Task: estimate the r2SCAN ΔSCF on r2SCAN+rVV10 geometries result for a C atom (in C4F5; bonded to F and C, and to O of the surface) of reacted hexafluorobutadiene (split into F (on Ru) and C4F5 (on O and Ru)) on Ru(0001) surface with a 1/4 ML p(2×2) oxygen adlayer in hcp hollow sites (coverage 0.99 × 10¹⁴ cm⁻²) (remark: its lab check passed, but had no case like this; other products may be lower).
Answer: C 1s core-level binding energy relative to EF (calibrated against one experimental peak) 287.73 eV

Task: estimate the scalar-relativistic r2SCAN result for an isolated pair of neutral Ne and Se atoms (lowest electronic state found, spin-unrestricted).
Answer: ⟨S²⟩ at 0.45 Å 0.00, ⟨S²⟩ at 0.5 Å 0.55, ⟨S²⟩ at 0.6 Å 0.00, ⟨S²⟩ at 0.7 Å 0.00, ⟨S²⟩ at 0.8 Å 0.00 and ⟨S²⟩ at 0.9 Å 0.00

Q: What does r2SCAN ΔSCF on r2SCAN+rVV10 geometries give for a P atom (bonded to 3 H, and to Ni of the surface) of intact adsorbed PH3 on bare NiSi(010), in the setting Pnma, whose b is the shortest axis (coverage 0.89 per nm²) (remark: its lab check passed, but had no case like this; the thin slab distorts; the surface is metastable, as it has a lower form; at best metastable, as a reacted form is lower)?
A: The P 2p3/2 core-level binding energy relative to EF (calibrated against one experimental peak) is 130.86 eV.

Q: What does r2SCAN on r2SCAN+rVV10 geometries give for one Ar atom in a-SiC:H with 42 at.% H (modeled as Si40C44H60) (at the bottleneck of one cell, in a ring of 12 Si and 12 C atoms, centered 1.4 Å from the nearest atom of the unperturbed glass, shortest contact Ar–H 2.23 Å) (remark: not checked against measurements; the glass is a bond-switching model)?
A: The permeation barrier (highest point on the lowest-barrier path through the glass, relative to the free gas) is 2.63 eV and the percolation barrier for diffusion through the glass, measured from the deepest site is 2.03 eV.

Task: estimate the transition-state theory on rev-vdW-DF2//r2SCAN+rVV10 result for the reaction Mo(CO)6 → Mo(CO)5* + CO at a full inhibitor layer of hexafluoroacetylacetone (enol) (bound by Hhfac + NH2* → C5HO2F6* + NH3; 1.7 per nm²) on amorphous Si3N4 with surface densities of 4.3 NH2 and 4.3 NH per nm² (10 Pa gas pressure, 1.16 nm² cell) (remark: not checked against measurements; its edge-sharing tetrahedra may be unusually reactive; one patch of a glass that a learned potential made; the slab has a lower form; with estimated vibrations).
Answer: log10 of the surface reaction rate constant relative to the adsorbed state, k in s⁻¹, T = 250 °C -8.9

Q: What does ωB97M-V//r2SCAN+rVV10 give for trisilylamine adsorbed on hydroxylated bixbyite Y2O3(111), with 3.1 bridging OH per nm² (coverage 0.52 per nm², intact) (remark: not checked against measurements)?
A: The E_ads (negative for stable adsorption) is -1.92 eV.

Task: estimate the PBE0-D3(BJ)//ωB97X-D3(BJ) result for the gas-phase dissociation Ru(acac)(CO) → Ru(acac) + CO (acac: acetylacetonato) (remark: not checked against measurements; a ground state's spin is unsure).
Answer: 0 K bond dissociation energy 2.67 eV

Task: estimate the r2SCAN+rVV10 result for Gd-doped wurtzite Al0.83Sc0.17N with Gd on 4.17% of cation sites (unstressed, disorder represented by a single Al38Sc8Gd2N48 quasirandom cell).
Answer: effective number of nearest neighbors of Al 4.0, average bond length lav of Al 1.904 Å, effective number of nearest neighbors of Gd 4.0, average bond length lav of Gd 2.213 Å, effective number of nearest neighbors of Sc 3.9 and average bond length lav of Sc 2.068 Å

Q: What does transition-state theory on rev-vdW-DF2//r2SCAN+rVV10 give for the reaction Si-H* + MoO2Cl2 → Si-MoO2Cl* + HCl (ligand exchange on a hydrogen-ended surface) on Si(100)-(2×1)-H with singly H-terminated dimer atoms (1.18 nm² surface cell) (remark: not checked against measurements)?
A: The log₁₀ of the first-order rate constant for reaction from the adsorbed state, in s⁻¹, at 300 °C is 2.4 and the log₁₀ of the first-order rate constant for reaction from the adsorbed state, in s⁻¹, at 400 °C is 4.0.

Q: What does optB88-vdW//rev-vdW-DF2 give for the surface reaction SiClI2_ads → SiClI_ads + I_ads on CoSi(100), Co/Si termination (remark: the same calculation in rev-vdW-DF2 missed its lab check)?
A: The intrinsic activation energy of the surface step, from the adsorbed reactant is 0.18 eV.

Q: What does DD-RSH-CAM give for substitutional Sn on the Cd site in zinc blende cadmium sulfide (F-43m, cubic) (remark: a charge may not be stable)?
A: The transition level ε(+1/+2) measured from the VBM is 1.92 eV, the transition level ε(+1/+2) measured down from the CBM is 0.76 eV, the transition level ε(0/+1) measured from the VBM is 1.99 eV and the transition level ε(0/+1) measured down from the CBM is 0.69 eV.

Task: estimate the r2SCAN+rVV10 result for Gd-doped wurtzite Al0.75Sc0.25N with Gd on 8.33% of cation sites (σ = 0, monodomain, single SQS configuration, Al32Sc12Gd4N48) (remark: not checked against measurements).
Answer: elastic stiffness coefficient c11 (Voigt notation) 288 GPa, elastic stiffness coefficient c12 (Voigt notation) 147 GPa, elastic stiffness coefficient c13 (Voigt notation) 127 GPa, elastic stiffness coefficient c33 (Voigt notation) 229 GPa and elastic stiffness coefficient c44 (Voigt notation) 93 GPa

Task: estimate the r2SCAN+rVV10 result for the reaction [C4H9O3P]H* + MoO2Cl2 → [C4H9O3P]MoOCl2(OH)* at a full inhibitor layer of butylphosphonic acid (bound by BuPO3H2 → PC4H10O3* + ½ H2; 5.9 per nm²) on pristine Mo(110) (1.54 nm² supercell) (remark: not checked against measurements; a higher saddle may lie on the way; the adsorbed precursor is ionized, so this holds only at about one per cell).
Answer: transition-state energy relative to the adsorbed state 2.60 eV

Q: What does r2SCAN + Kubo-Greenwood on PBEsol geometries give for randomly distributed Nb vacancies in Al3Nb (niobium trialuminide) (I4/mmm, tetragonal) (tetragonal D022, Nb-site defect fraction 25%, equivalent to 6.2 in every 100 lattice sites, static atoms, orientationally averaged) (remark: not checked against measurements; the true value may be far higher, owing to localization; the host has few or slow carriers, so it may be off severalfold)?
A: The residual electrical resistivity is 357 μΩ-cm and the ρ_res/c (c = defect concentration) is 57 μΩ cm per % of sites.

Q: What does r2SCAN+rVV10 give for octafluorocyclobutane adsorbed on hydroxylated hexagonal La2O3(0001), with 10.0 OH per nm² (intact molecule, surface coverage 0.83 nm^-2) (remark: one of several forms of this termination; the surface is metastable, as it has a lower form; a bond of the surface opens)?
A: The Bader charge on the adsorbate (net, positive for electron loss) is -0.06 e and the adsorption-induced change in vacuum level, ΔE_vac is 0.23 eV.

Q: What does HSE06 ΔSCF on r2SCAN+rVV10 geometries give for a C atom (bonded to 2 H, C and Ga; one of 3 alike) of intact adsorbed GaEt3 on non-crystalline HfO2 carrying 6.7 OH per nm² of surface (coverage 0.84 × 10¹⁴ cm⁻²) (remark: not checked against measurements; one small patch, and a learned potential made the glass)?
A: The core-level C 1s binding-energy shift (relative to C bonded to 2 H, C and Ga in gaseous GaEt3) is -2.01 eV.